Computed values

AgAlSnSe4 [I-4] (600 K) was studied in r2SCAN+rVV10, where its phonon frequency below which 50% of the heat is carried equals 23 cm⁻¹ and its phonon frequency below which 90% of the heat is carried equals 63 cm⁻¹.

Mn2HfSe6 [C2/m] (300 K) was studied in r2SCAN+rVV10, where its phonon frequency below which 50% of the heat is carried equals 41 cm⁻¹ and its phonon frequency below which 90% of the heat is carried equals 98 cm⁻¹.

Within DFT (r2SCAN), PbGaO(BO3) [Pnma] (300 K) is found to have a phonon frequency below which 50% of the heat is carried of 42 cm⁻¹ and a phonon frequency below which 90% of the heat is carried of 223 cm⁻¹.

Cu2GaAlTe4 [I-42m] (at 600 K) was studied in r2SCAN+rVV10, where its phonon frequency below which 50% of the heat is carried equals 34 cm⁻¹ and its phonon frequency below which 90% of the heat is carried equals 77 cm⁻¹.

Within r2SCAN+rVV10, Ba6Te2Se3S [C2/m] (at 300 K) is found to have a phonon frequency below which 50% of the heat is carried of 38 cm⁻¹ and a phonon frequency below which 90% of the heat is carried of 81 cm⁻¹.

Within r2SCAN+U, BaMnTeO6 [P312] (600 K) is found to have a phonon frequency below which 50% of the heat is carried of 71 cm⁻¹ and a phonon frequency below which 90% of the heat is carried of 274 cm⁻¹.

cryolite (sodium hexafluoroaluminate) (300 K) was studied in DFT (r2SCAN), where its phonon frequency below which 50% of the heat is carried equals 51 cm⁻¹ and its phonon frequency below which 90% of the heat is carried equals 248 cm⁻¹.

Sr3YFeO6 [R-3c] (600 K) was studied in r2SCAN+U, where its phonon frequency below which 50% of the heat is carried equals 71 cm⁻¹ and its phonon frequency below which 90% of the heat is carried equals 268 cm⁻¹.